Calculated properties

Calculations on an O atom (bonded to H and C; donating an H bond to O) of intact adsorbed EtCOOH on hydroxylated m-HfO<sub>2</sub>(-111) with terminal and bridging OH coverages of 2.3 and 2.3 nm⁻² (surface coverage 0.76 nm⁻²) with r2SCAN on r2SCAN+rVV10 geometries (remark: at best metastable, as a reacted form is lower) yield a ground-state Bader charge of O of -1.23 e, a Bader charge on core-ionised O, counting the hole's positive charge of -0.71 e and a Bader electron gain ΔN of the adsorbate in response to core ionization (overestimates the transferred charge) of 0.18.
With r2SCAN meta-GGA, we obtain for the complex formed by substitutional aluminum on the silicon site and a missing oxygen atom in alpha-quartz SiO<sub>2</sub> (No. 154) (defect charge of +1) a Bader charge of one O atom 2.3 Å from the defect center of -1.60 e, a Bader charge of one Si atom 2.3 Å from the defect center of 3.21 e, a Bader charge of one O atom 2.4 Å from the defect center of -1.60 e, a Bader charge of one O atom 2.5 Å from the defect center of -1.61 e, a Bader charge of one O atom 2.7 Å from the defect center of -1.60 e and a Bader charge of one O atom 3.0 Å from the defect center of -1.62 e.